DFT results

Q: What does WC give for NiRuSc$_{2}$ (P4/mmm)?
A: The density of states within about 0.2 eV of the Fermi energy is 0.414 states/eV per atom.